Calculations on an O atom (neighbours Zn at 1.88 Å (which has 2 O), Zn at 1.89 Å (4 O), In at 2.14 Å (5 O); 3.3 Å from the defect) at an O vacancy (charge 0; the missing O was bonded to 2 In, 1 Ga and 1 Zn; nearest metals Zn at 1.5 Å, Ga at 1.6 Å, In at 2.3 Å, In at 2.6 Å and Zn at 3.8 Å) in reduced-density amorphous InGaZnO₄ (ρ = 5.53 g cm⁻³) (broadened by 1 eV, energy scale aligned to the experimental peak of ZnO) with LAK with a full core hole on r2SCAN geometries (remark: not checked against measurements; a learned potential made the glass) yield a X-ray absorption cross-section σ at O K-edge peak 1 of 2 of 1.03 Mb and a peak absorption cross section at the oxygen K edge (2nd peak out of 2) of 0.51 Mb.